First-principles data

## monoclinic InGaAl4N3P3 (Cm, monoclinic)
TPSS results
remark: doubtful: it includes the strain energy of another functional's geometry
alloy formation enthalpy from the Cm parent compounds Ga2Al4N3P3 and In2Al4N3P3: -2.986 meV per atom

## trigonal Ge3Si (P3m1, trigonal)
PET-OMAD-S (machine-learned potential) results
ΔH_f: 0.01 eV/atom

## B3 ZnO, -0.8% uniaxial strain along [110]
DD-RSH-CAM results
calculated E_gap: 3.75 eV
observed: unstrained ZnO (zinc blende, F-43m): band gap = 3.27 eV

## rhombohedral CaCu4Sb2 (R-3m, rhombohedral)
SOGGA results
mean atomic volume: 17.6 A^3/atom

## tetragonal MgTaCo2 (P4/mmm, tetragonal), +0.8% biaxial strain in the (001) plane
PBEsol results
mean atomic volume: 13.9 A^3/atom

## orthorhombic Y2ScRh3Ni3In3 (Imm2, orthorhombic), +1% biaxial strain in the (010) plane, other dimensions held
rev-vdW-DF2 results
electronic density of states near the Fermi level (within about 0.4 eV): 0.674 states/eV per atom

## K2HfH6 (P-62m), +0.5% biaxial strain in the (0001) plane
rSCAN results
calculated E_gap: 4.22 eV

## hexagonal Mg3Sc3Rh2 (P-62m, hexagonal)
PBEsol results
minimum optical phonon frequency ω_min at the Γ point (imaginary modes negative): 86.44 cm-1
e-ph resistivity at 300 K (I ∥ ab): 37.63 μΩ cm
phonon-induced electrical resistivity in the c direction at 300 K: 38.32 μΩ cm
EPC constant λ: 0.501
mean free path l_e of conduction electrons at 300 K: 5.635 nm

## monoclinic Hg3AsClI2 (Pm, monoclinic)
HSE06 results
ΔH_f: -0.42 eV/atom

## FeCo3Ga4 (P4/mmm)
HSE06 results
remark: doubtful: the cell isn't fully relaxed
calculated E_gap: 0.00 eV

## tetragonal MgY2ScN (P4/mmm, tetragonal)
PET-OMAD-S (machine-learned potential) results
remark: without LO-TO splitting
highest phonon wavenumber at q = 0 (without LO–TO splitting): 400 cm-1

## alpha-B (R-3m), +2.4% biaxial strain in the (0001) plane
PBEsol results
static dielectric constant: 9.6
observed: unstrained B (β-rhombohedral, R-3m): static permittivity = 11.55 (DC)